GaNiHf in I4mm / DFT-PBEsol / θD from the mean sound velocity 300.6 K
TiWSi2 in P4mm / PET-OMAD-S (machine-learned potential) / bulk modulus K 181 GPa
TaNbMn2 in P4/mmm / PET-OMat-S (machine-learned potential) / ΔHf -0.21 eV per atom
ZnSrBaGe in Amm2 / DFT-PBEsol (remark: without LO-TO splitting) / highest optical phonon frequency at Γ 172 1/cm
CsLiCdSe2 in I-4m2 / PET-OMat-S (machine-learned potential) / GH 11.62 GPa / polycrystalline Young's modulus (Hill) 29.35 GPa / stiffness matrix element C11 47.27 GPa / stiffness matrix element C12 8.40 GPa / stiffness matrix element C13 11.81 GPa / stiffness matrix element C33 29.94 GPa
Ir3WO8 in R-3 / DFT-PBEsol (remark: doubtful) / basal-plane resistivity due to electron-phonon scattering at room temperature 29.07 μΩ cm / phonon contribution to the c-axis resistivity at room temperature 93.21 μΩ cm / EPC constant λ 0.170 / 300 K electron mean free path 7.888 nm
TaCo2Cu in P4/mmm / SCAN / average volume per atom 11.9 Å³/atom
PbCd2SSe2 in P3m1 / DFT-PBEsol / stiffness matrix element C44 34.66 GPa / Poisson's ratio (Voigt–Reuss–Hill average) 0.313 / polycrystalline longitudinal sound velocity 3.806 km/s / transverse sound velocity vt of the polycrystalline aggregate 1.985 km/s / θD from the mean sound velocity 231.7 K
H4SnP2F2 in C2/m / HSE06+D3(BJ) / theoretical smallest valence-to-conduction band gap at the same k-point 2.370 eV / hole effective mass (harmonic mean over directions) 0.451 m₀
CaPd2AgZn2 in P-3m1 / SevenNet-l3i5 (machine-learned potential) (remark: without LO-TO splitting) / highest optical phonon frequency at Γ 202 1/cm
KLu2FeS6 in R-3 / DFT-HSE06 / magnetic moment 0.30 μ_B/atom
NiPtFe in I4mm / MACE-MPA-0 (machine-learned potential) / average volume per atom 13.0 Å³/atom
Ga4CdZnO8 in C2/m, [001], [010] shear strain component = +2.4% / DFT-r2SCAN / static relative permittivity 12.6
Hf2VS2Se4 in P3m1 / r²SCAN+D3(BJ) / ΔHf -1.36 eV per atom
PdSe2F in C222_1, uniaxial strain ∥ [100]: +2% / DFT-r2SCAN / theoretical Eg 0.00 eV
GaAlNP in R3m, +1% biaxial strain in the (0001) plane / DFT-r2SCAN / lowest zone-centre optic mode frequency (negative when imaginary) 133.3 1/cm